Q: What does r2SCAN meta-GGA give for rhombohedral F$_{12}$MnSnTl$_4$ in R-3m, rhombohedral (+1% biaxial strain in the (0001) plane)?
A: The lattice constant a is 6.111 Å, the lattice constant c is 29.24 Å, the density is 6.423 g/cm³, the mean distance to the nearest neighbour is 2.139 Å, the shortest distance from Tl to its first shell of neighbours is 2.971 Å and the longest distance from Tl to its first shell of neighbours is 3.072 Å.

Task: estimate the r2SCAN meta-GGA result for AgAlGeS4 in I-4 (+1% uniaxial strain along [001]) (remark: doubtful).
Answer: mean electron mass 1.12 m_e